DFT results

According to GGA-PBEsol, the (001) surface of SiN2 (Pa-3) (film thickness 6.7 Å) has a surface energy of 2.55 J/m2. According to TM, the (001) surface of GaNbO4 (P2/c) (9.9 Å film) has an ionization energy of 6.92 eV. According to r2SCAN meta-GGA, a neutral Pb vacancy (site 2 of 3) in MgPb3S3Se (R3m) (32-atom cell, from the pure elements) has a defect formation energy of 2.33 eV. At the HSE06 hybrid DFT level, the (11-20) surface of Nb2CN (P3m1) (film thickness 6.2 Å) shows a work function of 3.79 eV.